Computed values

[r2SCAN+rVV10] Pb2S [P4/nmm]: net magnetization = 0.0 μB per atom
[HSE06] Sr3La3Al3Ti2ReO18 [P1]: net magnetization = 0.0 μB per atom
[r2SCAN] Cu2Co3Pr [P6/mmm] (remark: 4f moments left out): net magnetization = 0.0 μB per atom
[r2SCAN] Sr2RbAsI2 [P-3m1]: net magnetization = 0.0 μB per atom
[r2SCAN+U] Mn3Li8GeO9 [Cm] (remark: the magnetic order is undecided): net magnetization = 0.2 μB per atom
[r2SCAN+rVV10] GaGeCO6 [P1]: net magnetization = 0.0 μB per atom
[r2SCAN] KTmAgO2 [R3m] (remark: 4f moments left out): net magnetization = 0.0 μB per atom
[r2SCAN] WO3 [P6_3]: net magnetization = 0.0 μB per atom
[r2SCAN+rVV10] SnZr2O6 [P2_1/c]: net magnetization = 0.0 μB per atom
[r2SCAN] IrOsNb [I4_1/amd]: net magnetization = 0.0 μB per atom
[r2SCAN] OsTaB [Pmma]: net magnetization = 0.0 μB per atom
[r2SCAN] VYO4 [Cmc2_1]: net magnetization = 0.0 μB per atom
[r2SCAN] GaZrO4 [I4/mcm] (remark: the magnetic order is undecided): net magnetization = 0.2 μB per atom
[r2SCAN+U] Fe4Ba3O9 [Im-3]: net magnetization = 0.2 μB per atom
[r2SCAN] In3Cd2Pt2 [Cmc2_1]: net magnetization = 0.0 μB per atom
[r2SCAN] PtRh2La3 [P6_3/mmc]: net magnetization = 0.0 μB per atom
[r2SCAN+rVV10] MoLa3S6 [Pmc2_1]: net magnetization = 0.0 μB per atom
[r2SCAN+rVV10] TlI-type SnS: net magnetization = 0.0 μB per atom
[r2SCAN] GaAgSiO5 [P1]: net magnetization = 0.0 μB per atom
[r2SCAN+U+rVV10] FeSn(SeO3)2 [P21] (remark: the magnetic order is undecided): net magnetization = 0.0 μB per atom
[r2SCAN] W2Ge [P2_1/m]: net magnetization = 0.0 μB per atom
[r2SCAN] InCu5O4 [P-3m1] (remark: the magnetic order is undecided): net magnetization = 0.2 μB per atom
[r2SCAN] MnCuLiSe2 [P3m1]: net magnetization = 0.0 μB per atom
[PBEsol] Co2Pd2Te [Fdd2]: net magnetization = 0.6 μB per atom